DFT-r2SCAN predicts that monoclinic O8 Pb1 Pt1 S2 (C2/m) has a nearest neighbours (S–O) of 1.45 Å, a nearest neighbours (Pt–O) of 2.02 Å and a nearest neighbours (Pb–O) of 2.57 Å.
DFT-r2SCAN predicts that monoclinic Cr5 Se6 Te2 (C2/m) has a nearest neighbours (Cr–Se) of 2.46 Å and a nearest neighbours (Cr–Te) of 2.75 Å.
DFT-r2SCAN predicts that monoclinic Mn1 Ta5 (C2/m) has a nearest neighbours (Ta–Mn) of 2.70 Å and a nearest neighbours (Ta–Ta) of 2.78 Å.
DFT-r2SCAN predicts that La2Ti2O5Se2 (C2/m) has a nearest neighbours (Ti–O) of 1.79 Å, a nearest neighbours (La–O) of 2.54 Å and a nearest neighbours (La–Se) of 2.98 Å.